HSE06 hybrid DFT gives NbPt₂ [P6/mmm] (external pressure of 12 GPa) a calculated bandgap energy of 0.00 eV.